First-principles data

Ta5CN4 (R-3m), at 3 GPa by DFT (PBEsol) → change in cell volume -0.859 %
HfVO4 (P4/mmm), at 9 GPa by DFT (PBEsol) → change in cell volume -3.068 %
hcp Y, at 8 GPa by DFT (PBE) → change in cell volume -14.71 %
AlInAs2 (P-3m1), at 2 GPa by rVV10 → change in cell volume -4.615 %
Cu3Mg2CdSb4 (P-42m), at 6 GPa by DFT (PBEsol) → change in cell volume -8.149 %
YSc4GaN6 (P4mm), at 9 GPa by DFT (PBEsol) → change in cell volume -4.272 %
Sc2InAlO6 (R3), at 6 GPa by r2SCAN meta-GGA → change in cell volume -2.867 %
Nb3P (I-42m), at 5 GPa by DFT (PBEsol) → change in cell volume -2.279 %
Ba2TiPbO6 (P4/mmm), at 16 GPa by DFT (PBEsol) → change in cell volume -8.606 %
Ag3CuCl2Br2 (R-3m), at 2 GPa by DFT (PBE) → change in cell volume -4.180 %
WMoTe4 (P-6m2), at 3 GPa by rev-vdW-DF2 → change in cell volume -6.164 %
PbZnSe2 (P-6m2), at 1 GPa by rev-vdW-DF2 → change in cell volume -4.305 %
BiCuSeO (P4/nmm), at 8 GPa by DFT (PBE) → change in cell volume -8.280 %
Ca2TiVO6 (P4/mmm), at 6 GPa by DFT (PBEsol) → change in cell volume -2.866 %
SnSi2CGe2 (P3m1), at 15 GPa by r2SCAN meta-GGA → change in cell volume -12.42 %
NiSi3P4 (I-42m), at 4 GPa by DFT (PBE) → change in cell volume -3.485 %
LaYAl2O6 (I-42m), at 1.5 GPa by DFT (PBEsol) → change in cell volume -0.716 %
InGaAl2O6 (R3), at 2.5 GPa by DFT (PBEsol) → change in cell volume -1.168 %
RuPt (P-6m2), at 2 GPa by r2SCAN meta-GGA → change in cell volume -0.650 %
W3ReSe8 (P-6m2), at 1.5 GPa by PBE+D3(BJ) → change in cell volume -2.808 %
InGaO3 (R-3), at 4 GPa by DFT (PBEsol) → change in cell volume -2.015 %
BaAl2HfO6 (P4/mmm), at 5 GPa by r2SCAN meta-GGA → change in cell volume -2.267 %
Hf3Ti4N7 (R-3m), at 8 GPa by DFT (PBE) → change in cell volume -2.789 %
chalcopyrite CuGaSe2 (I-42d), at 6 GPa by DFT (PBEsol) → change in cell volume -6.887 %